First-principles data

According to GGA-PBEsol, a tetragonal Cd2Cu9Pr(100) slab (space group P4/mbm) (4.2-Å-thick slab) has a work function φ of 4.51 eV.

According to MGGAC, a (001) film of YAl (about 11 Å thick, with Si for the outermost Al) has a work function φ of 2.88 eV.

According to HSE06 hybrid DFT, silicon at the bismuth position (Si_Bi) in a sheet of BiSrSe2F (1 out of 4) (remark: doubtful) has a work function φ of 4.70 eV.

According to GGA-PBEsol, a tetragonal Ga10PdSr2(101) slab (space group I4/mmm) (12.9-Å-thick slab) has a work function φ of 4.01 eV.